Compound, Symmetry, Functional, Remark, Result
K4IBrCl2F4, "Amm2, orthorhombic", HSE06 hybrid DFT, -, formation energy from the elements -1.90 eV/atom
ordered Mg0.25Hg0.75S0.75Te0.25, "Pmn21, orthorhombic", r2SCAN meta-GGA, without LO-TO splitting, maximum zone-center phonon frequency (no LO-TO splitting) 339 1/cm